Task: estimate the r2SCAN result for cobalt zinc oxide (Co3Zn2O8) in #186 (+1% biaxial strain in the (0001) plane, other dimensions held).
Answer: maximum atom-resolved spin moment 0.692 μ_B, strain energy E_s 2.677 meV atom⁻¹ and half-trace of the in-plane stress tensor (compression negative) 4.585 GPa

Q: What does PBEsol give for cesium silver antimony iodide in #123?
A: The atomic volume is 41.8 Å³ per atom.

Q: What does LDA give for a 2D sheet of VTiSe2Te2 (-2% biaxial strain in its plane)?
A: The net magnetization is 0.10 μB per atom.

Q: What does LDA give for rhombohedral indium sesquioxide?
A: The computed E_g is 1.29 eV.
Experimentally, it has an optical gap of 3.7 eV (corundum (α)).